Formula & Symmetry & System & Functional & Result \\
\hline
InAs4Te7 & P-3m1 & - & r2SCAN+rVV10, with independent particles & film extinction coefficient at 248 nm 1.91; thin-film refractive index (n) at λ = 248 nm 0.65 \\
NaPrPb & Pnma & (210) surface & DFT (r2SCAN) & surface energy per unit area 0.6 J/m2 \\